Relaxed structures from a DFT study of a free-standing (101) film of 6 cation layers cut from tetragonal (P42/nmc) ZrO2; indexed on a 3.6 × 3.6 × 5.2 Å cell, 1×2 cell, bare, doped with 2 La for Zr and 1 O vacancy per 91 Å² cell

They can include metastable forms, forms that only their symmetry keeps from distorting, and reference structures, such as a clean host or a free molecule. Many lattices were held, and may come from another functional. Learned potentials proposed many of the starting structures, and made any amorphous part.

A film (2 La, 95 O and 46 Zr atoms), relaxed in r2SCAN+rVV10:
143
Lattice="7.1895 0 0 7.1895 12.6494 0 0 0 31" pbc="T T F"
O 3.309 0.15 7.021
O 7.498 6.476 7.006
O 7.011 0.211 7.088
O 3.798 6.54 7.071
O 5.528 3.694 7.333
O 9.147 3.71 7.321
O 8.856 10.04 7.317
O 12.468 10.026 7.327
Zr 3.745 4.681 7.918
Zr 7.359 4.678 7.931
Zr 7.066 10.992 7.929
Zr 10.643 10.994 7.943
Zr 1.992 1.41 8.037
Zr 8.819 7.744 8.022
Zr 5.193 7.806 8.047
Zr 5.619 1.473 8.059
O 3.724 2.231 8.624
O 7.343 2.312 8.627
O 7.085 8.573 8.596
O 10.657 8.641 8.614
O 5.544 5.905 8.836
O 9.109 5.879 8.88
O 8.887 12.195 8.895
O 12.453 12.22 8.852
O 3.732 4.437 9.978
O 7.289 4.465 10.02
O 7.074 10.756 9.99
O 10.71 10.781 10.032
O 1.902 1.669 10.32
O 5.522 1.682 10.291
O 5.297 8.03 10.27
O 8.902 8.014 10.294
Zr 3.711 2.573 10.878
Zr 7.31 2.592 10.886
Zr 5.372 5.706 10.892
Zr 8.953 5.728 10.936
Zr 7.101 8.885 10.887
Zr 10.69 8.895 10.893
Zr 9.047 12.044 10.946
Zr 12.625 12.021 10.903
O 7.228 0.209 11.538
O 3.657 0.252 11.527
O 7.152 6.598 11.492
O 10.769 6.577 11.476
O 5.462 3.824 11.771
O 9.076 3.831 11.772
O 8.926 10.145 11.786
O 12.533 10.143 11.799
O 3.675 2.388 12.968
O 7.268 2.376 12.957
O 7.146 8.713 12.975
O 10.718 8.703 12.971
O 8.972 6.004 13.237
O 5.368 5.966 13.252
O 9.039 12.269 13.289
O 12.617 12.254 13.328
Zr 3.634 0.526 13.858
Zr 7.235 0.514 13.853
Zr 5.39 3.676 13.858
Zr 8.987 3.652 13.867
Zr 7.167 6.823 13.856
Zr 10.771 6.823 13.855
Zr 9.007 9.965 13.859
Zr 12.609 9.988 13.874
O 3.587 4.535 14.433
O 7.203 4.542 14.387
O 7.222 10.817 14.506
O 10.789 10.788 14.518
O 1.851 1.79 14.735
O 5.461 1.786 14.734
O 5.363 8.093 14.734
O 8.942 8.11 14.778
O 3.616 0.33 15.919
O 7.292 0.338 15.931
O 7.134 6.642 15.924
O 10.773 6.666 15.922
O 5.413 3.989 16.148
O 8.964 3.938 16.185
O 8.999 10.185 16.343
O 12.613 10.187 16.254
Zr 1.81 1.638 16.848
Zr 5.394 1.632 16.807
Zr 3.603 4.759 16.813
Zr 7.186 4.771 16.82
Zr 5.394 7.882 16.788
Zr 9.008 7.95 16.849
Zr 7.194 11.125 16.797
Zr 10.812 11.119 16.807
O 3.631 2.559 17.249
O 7.172 2.511 17.39
O 7.16 8.668 17.532
O 10.833 8.726 17.521
O 8.983 6.015 17.646
O 12.625 12.379 17.602
O 9.069 12.403 17.738
O 5.338 6.05 17.754
O 3.582 4.627 18.933
O 7.156 4.661 18.917
O 7.153 10.872 18.87
O 10.879 10.93 18.885
O 5.32 1.862 19.119
O 1.877 2.107 19.079
O 9.011 8.092 19.211
O 5.396 8.01 19.48
Zr 8.978 5.814 19.67
Zr 12.669 12.206 19.697
Zr 7.159 2.678 19.8
Zr 7.215 9.028 19.783
Zr 10.798 9.079 19.805
Zr 9.029 12.17 19.812
O 7.297 0.531 19.907
Zr 3.611 2.739 19.909
Zr 5.383 5.795 19.869
O 3.61 0.435 20.381
O 5.372 3.88 20.646
O 9.016 10.273 20.57
O 7.356 6.634 20.664
O 10.6 6.595 20.681
O 12.593 10.32 20.651
O 8.94 4.089 20.804
O 12.84 12.605 21.763
O 7.214 2.416 21.859
O 7.142 8.932 21.895
O 10.893 8.906 21.903
O 3.446 2.484 22.01
O 5.386 6.008 22.066
O 8.97 12.522 22.153
Zr 3.883 0.482 22.576
Zr 7.087 6.984 22.742
Zr 10.875 6.967 22.739
Zr 12.653 10.04 22.696
Zr 8.896 3.613 22.843
La 9.008 10.136 22.937
La 5.349 3.746 23.009
Zr 7.204 0.67 23.085
O 7.468 4.989 23.348
O 3.241 4.965 23.35
O 8.986 7.567 23.369
O 11.108 11.217 23.409
O 5.422 8.037 23.637
O 6.956 11.194 23.592
O 5.318 1.422 23.782
O 1.31 1.983 23.994

A film (2 La, 95 O and 46 Zr atoms), relaxed in r2SCAN+rVV10:
143
Lattice="7.1895 0 0 7.1895 12.6494 0 0 0 30.6" pbc="T T F"
O 3.354 0.19 6.98
O 6.96 0.196 6.988
O 3.829 6.534 6.991
O 7.447 6.519 6.976
O 5.526 3.725 7.258
O 9.126 3.726 7.258
O 8.858 10.041 7.267
O 12.454 10.037 7.27
Zr 3.741 4.689 7.863
Zr 7.338 4.688 7.864
Zr 7.052 11.012 7.871
Zr 10.643 11.014 7.872
Zr 1.993 1.456 7.974
Zr 5.591 1.462 7.976
Zr 5.195 7.793 7.983
Zr 8.796 7.779 7.976
O 3.722 2.289 8.542
O 7.319 2.302 8.537
O 7.07 8.605 8.561
O 10.659 8.619 8.566
O 5.525 5.906 8.798
O 9.111 5.9 8.808
O 8.869 12.225 8.804
O 12.46 12.228 8.799
O 3.707 4.463 9.934
O 7.293 4.466 9.942
O 7.089 10.783 9.943
O 10.69 10.788 9.949
O 1.898 1.711 10.218
O 5.5 1.711 10.216
O 5.294 8.019 10.238
O 8.891 8.016 10.243
Zr 3.701 2.587 10.815
Zr 7.296 2.591 10.815
Zr 5.36 5.728 10.849
Zr 7.092 8.909 10.829
Zr 10.685 8.913 10.828
Zr 8.951 5.732 10.857
Zr 9.028 12.049 10.86
Zr 12.619 12.046 10.855
O 3.634 0.28 11.419
O 7.227 0.267 11.43
O 7.155 6.578 11.459
O 10.754 6.576 11.461
O 5.454 3.84 11.719
O 9.056 3.841 11.717
O 8.928 10.159 11.717
O 12.523 10.158 11.718
O 3.657 2.408 12.901
O 7.255 2.406 12.893
O 7.136 8.709 12.912
O 10.728 8.714 12.912
O 5.367 5.956 13.233
O 8.963 5.959 13.231
O 9.024 12.323 13.182
O 12.605 12.324 13.183
Zr 3.624 0.53 13.771
Zr 7.218 0.523 13.764
Zr 5.385 3.69 13.794
Zr 8.979 3.687 13.793
Zr 7.165 6.84 13.816
Zr 10.762 6.844 13.803
Zr 8.998 9.98 13.806
Zr 12.595 9.981 13.805
O 7.198 10.877 14.329
O 3.59 4.512 14.431
O 7.186 4.51 14.425
O 10.793 10.86 14.37
O 1.831 1.807 14.677
O 5.442 1.809 14.676
O 5.361 8.107 14.685
O 8.948 8.107 14.687
O 3.629 0.363 15.835
O 7.221 0.356 15.845
O 7.162 6.654 15.887
O 10.761 6.663 15.88
O 8.98 10.286 16.094
O 12.608 10.284 16.096
O 5.386 3.903 16.221
O 8.985 3.902 16.221
Zr 1.795 1.632 16.728
Zr 5.4 1.632 16.727
Zr 7.198 11.117 16.697
Zr 10.793 11.107 16.7
Zr 3.591 4.81 16.78
Zr 7.187 4.789 16.801
Zr 5.391 7.935 16.784
Zr 8.995 7.935 16.783
O 10.786 8.879 17.231
O 7.192 8.818 17.333
O 3.599 2.443 17.42
O 7.193 2.428 17.397
O 9.034 12.382 17.598
O 12.578 12.381 17.599
O 5.368 6.07 17.663
O 8.98 6.069 17.659
O 7.205 10.994 18.752
O 10.798 10.991 18.825
O 3.585 4.641 18.863
O 7.183 4.573 18.861
O 5.334 8.302 19.046
O 9.053 8.296 19.048
O 1.795 1.732 19.221
O 5.398 1.732 19.221
Zr 8.976 12.198 19.635
Zr 12.61 12.198 19.636
Zr 3.596 2.754 19.681
Zr 7.194 9.05 19.683
Zr 10.788 9.124 19.721
Zr 7.191 2.704 19.794
Zr 5.423 5.879 19.783
Zr 8.96 5.879 19.784
O 7.19 6.862 19.987
O 10.787 6.838 20.373
O 5.399 3.938 20.538
O 8.973 3.938 20.54
O 7.196 0.213 20.575
O 3.601 0.27 20.581
O 8.878 10.361 20.598
O 12.711 10.363 20.598
O 3.595 2.632 21.712
O 7.186 2.593 21.809
O 7.196 8.807 21.8
O 10.791 9.067 21.778
O 5.44 6.035 21.975
O 8.945 6.038 21.972
Zr 5.391 3.77 22.629
Zr 8.991 3.771 22.63
Zr 10.788 6.957 22.557
Zr 8.859 9.917 22.638
Zr 12.722 9.917 22.638
Zr 3.598 0.79 22.716
O 9.382 11.916 22.877
O 12.197 11.917 22.876
La 7.192 0.506 23.123
O 3.595 4.774 23.313
La 7.194 6.885 23.35
O 7.192 4.488 23.53
O 1.983 1.919 23.554
O 5.208 1.919 23.556
O 5.129 8.144 23.623
O 9.262 8.144 23.624
O 7.195 10.62 23.6

A film (2 La, 95 O and 46 Zr atoms), relaxed in r2SCAN+rVV10:
143
Lattice="7.1895 0 0 7.1895 12.6494 0 0 0 30.7" pbc="T T F"
O 6.908 0.147 6.993
O 3.889 6.499 6.993
O 7.41 6.541 7.039
O 3.42 0.211 7.058
O 5.545 3.726 7.287
O 9.125 3.707 7.3
O 8.877 10.024 7.309
O 12.45 10.031 7.303
Zr 3.761 4.683 7.9
Zr 7.338 4.683 7.889
Zr 7.052 10.998 7.918
Zr 10.66 11.001 7.909
Zr 5.579 1.412 8.005
Zr 2.017 1.477 8.028
Zr 5.217 7.761 8.003
Zr 8.79 7.801 8.025
O 7.315 2.247 8.572
O 3.743 2.319 8.584
O 7.066 8.633 8.6
O 10.678 8.576 8.601
O 5.522 5.889 8.849
O 9.137 5.905 8.818
O 8.86 12.224 8.822
O 12.484 12.197 8.864
O 7.325 4.444 9.951
O 3.7 4.471 9.985
O 7.117 10.782 10.007
O 10.674 10.763 9.971
O 1.92 1.703 10.245
O 5.496 1.689 10.268
O 5.311 8.005 10.287
O 8.89 8.015 10.265
Zr 3.711 2.593 10.849
Zr 7.301 2.576 10.843
Zr 5.361 5.737 10.899
Zr 8.968 5.711 10.868
Zr 7.098 8.901 10.873
Zr 10.696 8.891 10.87
Zr 9.026 12.021 10.88
Zr 12.636 12.041 10.92
O 3.63 0.243 11.474
O 7.245 0.273 11.465
O 7.177 6.556 11.491
O 10.75 6.587 11.487
O 5.477 3.835 11.738
O 9.062 3.832 11.751
O 8.943 10.138 11.763
O 12.518 10.147 11.762
O 3.678 2.398 12.924
O 7.262 2.405 12.929
O 7.128 8.694 12.949
O 10.742 8.7 12.964
O 5.372 5.964 13.241
O 9.016 12.289 13.234
O 12.626 12.317 13.222
O 8.975 5.945 13.271
Zr 3.624 0.517 13.788
Zr 7.229 0.529 13.802
Zr 5.397 3.675 13.809
Zr 8.989 3.69 13.834
Zr 7.177 6.822 13.849
Zr 10.77 6.824 13.85
Zr 9.006 9.973 13.848
Zr 12.595 9.947 13.855
O 3.619 4.511 14.447
O 7.18 4.52 14.44
O 7.193 10.829 14.419
O 10.806 10.862 14.394
O 1.856 1.796 14.689
O 5.45 1.81 14.707
O 5.37 8.076 14.743
O 8.942 8.09 14.721
O 7.258 0.344 15.863
O 3.625 0.358 15.87
O 7.186 6.641 15.941
O 10.74 6.651 15.92
O 9.021 10.252 16.131
O 8.995 3.934 16.184
O 12.57 10.228 16.166
O 5.401 3.91 16.268
Zr 1.81 1.566 16.741
Zr 7.212 11.081 16.739
Zr 10.785 11.123 16.723
Zr 5.413 1.651 16.767
Zr 3.599 4.794 16.822
Zr 7.21 4.77 16.816
Zr 8.965 7.893 16.81
Zr 5.403 7.956 16.85
O 7.208 8.851 17.296
O 3.569 2.462 17.397
O 7.253 2.452 17.405
O 10.752 8.795 17.405
O 12.635 12.358 17.539
O 9.015 12.352 17.636
O 8.994 6.002 17.722
O 5.352 6.119 17.749
O 7.218 10.977 18.845
O 10.827 10.997 18.827
O 3.678 4.595 18.911
O 7.091 4.599 18.877
O 5.404 1.794 19.048
O 8.921 8.157 19.118
O 5.423 8.366 19.145
O 1.825 1.681 19.257
Zr 12.612 12.201 19.565
Zr 3.611 2.688 19.688
Zr 7.219 2.697 19.745
Zr 10.71 9.062 19.664
Zr 5.401 5.776 19.848
Zr 8.974 5.885 19.817
Zr 8.998 12.146 19.764
Zr 7.196 9.093 19.869
O 10.787 6.85 20.315
O 7.177 6.723 20.425
O 3.79 0.339 20.545
O 7.049 0.368 20.53
O 8.951 3.944 20.472
O 9.017 10.247 20.518
O 5.436 3.813 20.631
O 12.674 10.514 20.729
O 3.457 2.588 21.732
O 7.389 2.561 21.785
O 10.883 8.974 21.759
O 7.157 8.96 21.928
O 9.003 12.393 21.916
O 5.203 5.833 22.121
O 9.208 5.813 22.108
Zr 9.047 3.765 22.635
Zr 10.81 7.145 22.626
Zr 3.498 0.716 22.672
Zr 7.344 0.715 22.691
Zr 5.344 3.698 22.715
Zr 12.615 10.036 22.715
La 9.029 10.17 22.917
La 7.209 6.823 23.077
O 5.407 1.504 23.185
O 6.884 11.398 23.323
O 11.15 11.413 23.27
O 7.167 4.422 23.492
O 1.83 1.597 23.613
O 3.641 4.191 23.651
O 9.284 7.941 23.707
O 5.208 8.199 23.657

A film (2 La, 95 O and 46 Zr atoms), relaxed in r2SCAN+rVV10:
143
Lattice="7.1895 0 0 7.1895 12.6494 0 0 0 31.1" pbc="T T F"
O 3.291 0.14 6.995
O 7.506 6.439 6.98
O 6.986 0.193 7.057
O 3.741 6.543 7.089
O 5.495 3.69 7.303
O 9.125 3.694 7.301
O 8.83 10.026 7.297
O 12.447 9.996 7.318
Zr 3.718 4.655 7.905
Zr 7.329 4.652 7.921
Zr 7.046 10.983 7.899
Zr 10.614 10.987 7.921
Zr 1.964 1.406 8.008
Zr 5.585 1.455 8.032
Zr 8.807 7.698 8.009
Zr 5.158 7.804 8.05
O 3.699 2.224 8.596
O 7.31 2.308 8.581
O 7.07 8.525 8.601
O 10.624 8.64 8.616
O 5.532 5.889 8.816
O 12.428 12.21 8.822
O 9.072 5.845 8.887
O 8.864 12.182 8.863
O 3.72 4.418 9.959
O 7.251 4.442 10.019
O 7.043 10.737 9.96
O 10.695 10.777 10.013
O 1.869 1.673 10.271
O 5.497 1.678 10.257
O 5.26 7.995 10.27
O 8.89 7.971 10.309
Zr 3.681 2.543 10.869
Zr 7.281 2.56 10.868
Zr 5.352 5.678 10.868
Zr 8.927 5.707 10.937
Zr 7.083 8.874 10.863
Zr 10.661 8.902 10.879
Zr 9.021 12.036 10.917
Zr 12.596 12.009 10.882
O 7.206 0.213 11.491
O 3.625 0.273 11.451
O 10.753 6.513 11.527
O 7.123 6.57 11.499
O 8.898 10.141 11.747
O 5.421 3.798 11.771
O 9.064 3.803 11.758
O 12.512 10.121 11.77
O 7.254 2.368 12.931
O 10.668 8.682 12.944
O 3.633 2.366 12.969
O 7.152 8.699 12.96
O 9.024 12.279 13.227
O 12.576 12.285 13.23
O 5.369 5.905 13.297
O 8.928 5.928 13.267
Zr 3.609 0.485 13.842
Zr 7.206 0.477 13.831
Zr 8.971 3.609 13.839
Zr 5.367 3.656 13.842
Zr 7.144 6.833 13.834
Zr 10.752 6.807 13.832
Zr 8.976 9.958 13.849
Zr 12.583 9.997 13.849
O 10.775 10.814 14.448
O 7.18 10.884 14.355
O 7.189 4.43 14.523
O 3.562 4.484 14.45
O 1.789 1.736 14.733
O 5.463 1.764 14.708
O 5.322 8.113 14.688
O 8.945 8.063 14.74
O 3.648 0.338 15.88
O 7.189 0.318 15.95
O 7.063 6.629 15.874
O 10.822 6.592 15.923
O 8.913 10.292 16.14
O 9.012 3.813 16.249
O 5.337 3.852 16.221
O 12.631 10.283 16.191
Zr 1.799 1.607 16.818
Zr 5.392 1.616 16.754
Zr 3.568 4.739 16.796
Zr 7.18 4.738 16.785
Zr 5.359 7.904 16.77
Zr 8.98 7.903 16.797
Zr 7.185 11.111 16.817
Zr 10.752 11.054 16.801
O 10.754 8.863 17.047
O 7.177 2.474 17.392
O 7.181 8.762 17.415
O 3.618 2.39 17.525
O 8.888 5.983 17.54
O 5.441 5.987 17.678
O 9.111 12.377 17.681
O 12.495 12.387 17.728
O 3.638 4.591 18.929
O 10.617 10.738 18.906
O 7.236 11.139 18.897
O 7.073 4.557 19.003
O 5.103 8.059 19.095
O 1.734 1.836 19.188
O 9.225 8.111 19.18
O 5.495 1.88 19.321
Zr 5.317 5.797 19.717
Zr 9.08 12.149 19.749
Zr 12.683 12.339 19.736
Zr 3.596 2.612 19.836
Zr 7.228 2.712 19.925
La 8.962 5.833 19.898
La 7.125 9.02 19.881
O 3.643 0.43 20.056
Zr 10.791 9.046 20.051
O 7.288 0.406 20.571
O 12.483 10.479 20.717
O 9.012 3.675 20.907
O 5.272 4.13 20.908
O 6.814 6.714 20.891
O 11.004 6.723 20.936
O 9.022 10.22 20.916
O 3.822 2.272 21.876
O 7.001 2.512 22.049
O 9.239 12.45 22.067
O 10.987 9.021 22.216
O 12.599 12.534 22.299
O 8.854 5.946 22.381
O 6.841 9.004 22.408
Zr 7.491 0.578 22.676
Zr 12.582 10.498 22.733
Zr 5.236 3.596 22.943
Zr 8.768 3.811 22.893
Zr 10.627 6.946 22.914
Zr 7.142 7.015 22.908
Zr 9.091 10.181 22.924
Zr 3.662 0.774 23.188
O 3.516 4.642 23.412
O 6.983 4.681 23.493
O 7.348 11.27 23.522
O 8.987 8.174 23.633
O 1.771 1.811 23.698
O 5.287 6.935 23.658
O 10.797 11.176 23.718
O 4.999 1.955 24.12

A film (2 La, 95 O and 46 Zr atoms), relaxed in r2SCAN+rVV10:
143
Lattice="7.1895 0 0 7.1895 12.6494 0 0 0 30.9" pbc="T T F"
O 6.905 0.131 7.024
O 7.457 6.479 7.047
O 3.405 0.199 7.088
O 3.843 6.501 7.063
O 5.538 3.703 7.326
O 9.139 3.677 7.347
O 8.872 10.023 7.329
O 12.445 10.006 7.341
Zr 3.762 4.663 7.946
Zr 7.342 4.653 7.935
Zr 7.052 10.976 7.938
Zr 10.645 10.987 7.942
Zr 5.586 1.398 8.036
Zr 8.805 7.745 8.044
Zr 2.024 1.465 8.069
Zr 5.2 7.768 8.055
O 7.316 2.237 8.61
O 3.752 2.286 8.643
O 7.079 8.592 8.607
O 10.661 8.583 8.636
O 5.535 5.873 8.873
O 9.126 5.873 8.876
O 8.856 12.208 8.859
O 12.476 12.188 8.892
O 3.707 4.443 10.023
O 7.321 4.423 10.008
O 7.096 10.758 10.022
O 10.679 10.758 10.007
O 1.914 1.684 10.294
O 5.509 1.656 10.321
O 5.309 8.006 10.295
O 8.886 7.988 10.305
Zr 3.721 2.561 10.906
Zr 7.298 2.557 10.894
Zr 5.364 5.699 10.924
Zr 8.972 5.696 10.929
Zr 7.103 8.887 10.893
Zr 10.686 8.877 10.901
Zr 9.035 12.016 10.91
Zr 12.629 12.029 10.943
O 3.628 0.233 11.513
O 7.25 0.228 11.532
O 7.162 6.542 11.532
O 10.768 6.577 11.497
O 5.477 3.817 11.784
O 9.076 3.801 11.798
O 8.932 10.139 11.786
O 12.508 10.127 11.792
O 3.724 2.365 12.978
O 7.243 2.376 12.978
O 7.15 8.699 12.969
O 10.687 8.692 12.98
O 5.356 5.927 13.289
O 8.988 5.956 13.273
O 9.038 12.235 13.306
O 12.613 12.277 13.272
Zr 7.166 6.81 13.847
Zr 3.626 0.495 13.874
Zr 7.234 0.489 13.853
Zr 5.405 3.645 13.882
Zr 8.985 3.66 13.867
Zr 10.778 6.826 13.879
Zr 8.999 9.982 13.877
Zr 12.602 9.97 13.861
O 7.216 4.535 14.443
O 3.59 4.458 14.518
O 7.178 10.832 14.474
O 10.818 10.781 14.514
O 1.873 1.782 14.703
O 5.344 8.111 14.721
O 5.473 1.747 14.766
O 8.919 8.074 14.758
O 3.582 0.28 15.929
O 7.332 0.325 15.916
O 10.816 6.629 15.924
O 7.057 6.654 15.925
O 5.474 3.927 16.211
O 8.956 10.241 16.213
O 8.92 3.859 16.281
O 12.639 10.164 16.312
Zr 1.877 1.603 16.788
Zr 5.43 1.612 16.811
Zr 3.6 4.705 16.835
Zr 7.19 4.825 16.842
Zr 5.34 7.933 16.823
Zr 8.968 7.944 16.789
Zr 10.804 11.033 16.841
Zr 7.209 11.128 16.846
O 3.667 2.524 17.155
O 10.718 8.82 17.312
O 7.227 2.35 17.573
O 8.94 6.054 17.591
O 7.2 8.694 17.558
O 12.663 12.371 17.596
O 5.323 6.022 17.73
O 9.034 12.35 17.709
O 3.602 4.52 18.952
O 7.013 4.571 19.035
O 7.371 10.889 19.025
O 10.79 10.908 18.966
O 2.048 1.869 19.104
O 5.25 8.179 19.122
O 5.344 1.997 19.331
O 8.997 8.285 19.454
Zr 7.36 2.624 19.746
Zr 9.128 12.242 19.736
Zr 5.291 5.867 19.768
Zr 7.044 8.969 19.826
La 8.946 5.879 19.901
La 12.699 12.217 19.921
Zr 10.756 9.098 20.119
Zr 3.638 2.752 20.21
O 0.406 0.586 20.689
O 6.829 6.804 20.78
O 3.504 0.54 20.876
O 8.895 3.67 20.913
O 11.02 6.904 20.868
O 12.615 10.01 20.888
O 9.282 10.688 21.015
O 4.868 4.341 21.099
O 6.597 2.599 21.728
O 7.542 8.967 21.896
O 10.621 8.999 22.196
O 8.983 6.001 22.29
O 3.477 2.583 22.385
O 12.819 12.255 22.377
Zr 7.207 0.994 22.862
Zr 9.109 3.969 22.931
Zr 7.314 7.133 22.887
Zr 12.669 10.049 22.948
Zr 3.832 0.456 22.954
Zr 5.355 3.704 23.013
Zr 10.639 7.076 22.968
Zr 8.999 10.272 22.984
O 8.968 12.527 23.094
O 6.831 5.072 23.341
O 5.43 7.871 23.457
O 3.718 4.965 23.632
O 10.979 11.052 23.681
O 8.216 2.493 23.844
O 5.37 1.71 23.851
O 8.992 7.972 23.871
O 7.16 10.524 23.876

A film (2 La, 95 O and 46 Zr atoms), relaxed in r2SCAN+rVV10:
143
Lattice="7.1895 0 0 7.1895 12.6494 0 0 0 31.1" pbc="T T F"
O 6.849 0.127 6.983
O 3.862 6.486 7.005
O 7.376 6.53 7.05
O 3.425 0.233 7.091
O 5.523 3.719 7.299
O 9.098 3.687 7.322
O 8.86 10.03 7.304
O 12.42 10.03 7.305
Zr 3.741 4.677 7.923
Zr 7.308 4.676 7.902
Zr 7.029 10.989 7.922
Zr 10.637 10.995 7.909
Zr 5.546 1.386 8.01
Zr 5.197 7.751 8.011
Zr 8.771 7.791 8.028
Zr 2.006 1.495 8.051
O 7.284 2.216 8.599
O 3.73 2.329 8.617
O 7.046 8.643 8.581
O 10.654 8.569 8.599
O 9.109 5.899 8.826
O 8.824 12.228 8.816
O 5.494 5.876 8.862
O 12.471 12.184 8.887
O 7.308 4.428 9.964
O 3.662 4.468 10.011
O 7.105 10.781 10.018
O 10.636 10.76 9.962
O 1.903 1.686 10.269
O 5.466 1.662 10.306
O 5.296 8.015 10.27
O 8.859 8.018 10.259
Zr 3.695 2.591 10.877
Zr 7.271 2.564 10.861
Zr 5.335 5.725 10.916
Zr 8.947 5.702 10.884
Zr 7.075 8.899 10.867
Zr 10.672 8.883 10.869
Zr 9.001 12.018 10.869
Zr 12.615 12.046 10.936
O 3.602 0.207 11.524
O 7.229 0.259 11.499
O 7.148 6.555 11.492
O 10.73 6.611 11.452
O 5.454 3.83 11.747
O 9.033 3.813 11.769
O 8.933 10.139 11.772
O 12.481 10.144 11.759
O 3.686 2.373 12.944
O 7.102 8.708 12.932
O 7.206 2.39 12.958
O 10.722 8.706 12.969
O 5.333 5.968 13.228
O 8.968 5.977 13.231
O 8.987 12.247 13.295
O 12.615 12.268 13.269
Zr 3.602 0.498 13.834
Zr 7.21 0.524 13.834
Zr 5.377 3.65 13.849
Zr 8.961 3.686 13.848
Zr 7.15 6.817 13.832
Zr 10.748 6.825 13.843
Zr 8.986 9.996 13.844
Zr 12.574 9.95 13.84
O 3.578 4.505 14.448
O 7.175 4.573 14.356
O 7.166 10.772 14.523
O 10.791 10.824 14.452
O 1.843 1.804 14.688
O 5.412 1.755 14.739
O 5.376 8.076 14.732
O 8.891 8.104 14.71
O 3.536 0.284 15.923
O 7.293 0.321 15.874
O 7.166 6.66 15.95
O 10.708 6.679 15.88
O 5.441 3.983 16.138
O 8.914 3.972 16.191
O 9.017 10.193 16.222
O 12.533 10.153 16.249
Zr 1.806 1.597 16.771
Zr 5.375 1.594 16.796
Zr 3.602 4.745 16.8
Zr 7.169 4.802 16.813
Zr 5.366 7.947 16.816
Zr 8.964 7.957 16.756
Zr 7.175 11.08 16.786
Zr 10.787 11.08 16.795
O 3.601 2.554 17.047
O 7.173 2.453 17.414
O 7.178 8.814 17.395
O 10.738 8.731 17.524
O 12.657 12.324 17.54
O 5.242 6.067 17.678
O 9.05 6.078 17.727
O 8.915 12.329 17.677
O 3.736 4.431 18.906
O 7.119 4.83 18.893
O 10.719 10.932 18.928
O 7.283 10.898 19.002
O 2.063 1.752 19.095
O 5.129 1.803 19.179
O 5.43 8.173 19.186
O 8.86 8.22 19.318
Zr 5.274 5.84 19.745
Zr 8.862 6.029 19.735
Zr 9.038 12.138 19.717
Zr 10.759 8.953 19.834
La 7.229 2.713 19.88
Zr 7.126 9.051 19.92
La 12.583 12.174 19.898
Zr 3.563 2.738 20.05
O 10.711 6.771 20.057
O 7.067 6.745 20.568
O 9.059 4.17 20.716
O 0.352 0.407 20.89
O 3.351 0.416 20.936
O 5.333 3.912 20.913
O 12.534 10.015 20.903
O 9.087 10.472 20.906
O 10.535 8.615 21.874
O 7.356 8.852 22.044
O 5.116 6.139 22.066
O 3.368 2.714 22.214
O 8.945 6.226 22.297
O 7.514 2.695 22.408
O 12.691 12.287 22.378
Zr 8.961 4.19 22.734
Zr 6.864 6.919 22.672
Zr 3.727 0.637 22.913
Zr 7.211 0.707 22.907
Zr 5.261 3.874 22.921
Zr 9.119 9.938 22.94
Zr 12.777 10.151 22.891
Zr 10.691 7.115 23.183
O 10.84 10.985 23.41
O 7.007 4.962 23.52
O 7.371 11.021 23.49
O 5.366 1.866 23.632
O 1.877 0.627 23.656
O 3.556 4.868 23.718
O 5.395 8.152 23.695
O 9.358 8.298 24.117
